[optB86b-vdW] CrMoN2 (P-3m1), at 8 GPa (remark: doubtful): density of states within about 0.2 eV of the Fermi energy = 0.661 states/eV per atom, average Fermi velocity = 4.458 10⁵ m/s
[PBE] nickel phosphide Ni2P (P-62m, no. 189): density of states within about 0.2 eV of the Fermi energy = 0.611 states/eV per atom
[r2SCAN] SrRh2 intermetallic (Fd-3m, no. 227): density of states within about 0.2 eV of the Fermi energy = 1.065 states/eV per atom
[GFN1-xTB (tight binding)] Zr2TiSSe5 (Cm, no. 8), under 4 GPa (remark: doubtful: it relaxed to a cell whose proportions differ from the given one's by over 8%): density of states within about 0.2 eV of the Fermi energy = 0.727 states/eV per atom
[optB86b-vdW] Pt (Fm-3m): density of states within about 0.2 eV of the Fermi energy = 1.855 states/eV per atom, average Fermi velocity = 4.185 10⁵ m/s, Hill shear modulus = 60.79 GPa, Young's modulus (Voigt–Reuss–Hill average) = 169.6 GPa, second-order elastic constant C11 = 331.0 GPa, second-order elastic constant C12 = 236.9 GPa [expt.: shear modulus = 59.7 GPa, Young's modulus = 170 GPa (polycrystal, wire), C11 = 346.7 GPa (cubic, single crystal), C12 = 251 GPa (fcc)]
[PBE] LaFe3Sn2 intermetallic (P6/mmm, no. 191): density of states within about 0.2 eV of the Fermi energy = 0.962 states/eV per atom, near-EF spin polarization = -18.50 %, highest spin magnetic moment among all atomic sites = 2.313 μB
[PBEsol] SrPbNb2O6 (P4/mmm): density of states within about 0.2 eV of the Fermi energy = 0.310 states/eV per atom
[optB86b-vdW] PtCuOSe (R3m, no. 160): density of states within about 0.2 eV of the Fermi energy = 0.661 states/eV per atom, average Fermi velocity = 3.765 10⁵ m/s
[PBE] bismuth niobium telluride BiNbTe4 (P-6m2, no. 187): density of states within about 0.2 eV of the Fermi energy = 0.847 states/eV per atom
[r2SCAN] famatinite-type Cu3AsSe4, uniaxial [001] strain of -0.75%: density of states within about 0.2 eV of the Fermi energy = 0.282 states/eV per atom
[PBE] rock-salt LaS (Fm-3m, no. 225): density of states within about 0.2 eV of the Fermi energy = 0.497 states/eV per atom, average Fermi velocity = 8.194 10⁵ m/s, Hill shear modulus = 36.68 GPa, Young's modulus (Voigt–Reuss–Hill average) = 95.87 GPa, second-order elastic constant C11 = 195.6 GPa, second-order elastic constant C12 = 26.32 GPa
[PBEsol] Hf3MoC4 (R-3m), +1.5% biaxial strain in the (0001) plane: density of states within about 0.2 eV of the Fermi energy = 0.219 states/eV per atom, strain energy per atom = 8.915 meV/atom, mean in-plane stress σ∥ (positive = tensile) = 8.025 GPa